Formula & System & Theory & Remark & Result \\
\hline
clean Cu2O(111) surface & ordered monolayer of the amine C18H39N (R-NH2 → RNH2*, R = octadecyl), molecular coverage 4.84 nm⁻², 3 per periodic cell & optB88-vdW on rev-vdW-DF2 geometries & this kind of calculation missed its lab check; such changes were mostly too negative; a non-stoichiometric surface may be more stable; not every molecule is bonded to the surface; includes a rearrangement of the surface & coating-induced work function change Δφ from the vacuum level shift under flat-band conditions -2.56 eV \\
(110) face of bare tungsten & ordered monolayer of the phosphonic acid C4H11O3P (R-PO(OH)2 → RPO3* + H2, R = butyl), molecular coverage 4.72 nm⁻², 1 per periodic cell & BEEF-vdW on rev-vdW-DF2 geometries & this kind of calculation missed its lab check; such changes were mostly too negative & work function change upon coating -1.60 eV \\